Computed values

Ge2Si (P3m1), neutral Si vacancy (site 2 of 2), 24-atom cell, Ge-rich
functional: DFT (PBE)
formation energy E<sub>f</sub>: 2.23 eV

trigonal HfMoN<sub>2</sub> (P3m1), neutral nitrogen vacancy (VN), 36-atom supercell, referenced to the pure elements
functional: DFT (r2SCAN)
formation energy E<sub>f</sub>: 0.85 eV